Crystal	System	Functional	Remark	Highest temperature of the ALD window (scanned from 50 to 400 °C) [°C]
thermal ALD of Ir on Ir(111) using Ir(CH2CHCH2)(CO)3 and O3	doses: 10 Pa for 2 s then 100 Pa for 10 s, with 5 s purges	a mean-field microkinetic model on optB88-vdW//rev-vdW-DF2 (worse than guessing on published processes)	this model missed its lab check; the model has no sink for the precursor's carbon, so any that stays limits growth; no sign that the precursor is stable; saturation is unsure, as dense layers rebuild the surface; the window has gaps	275